Calculated properties

Calculations on Ca₃SeSi₂C (Cmmm, #65) with HSE06 hybrid DFT yield a mean atomic volume of 27.7 Å3/atom.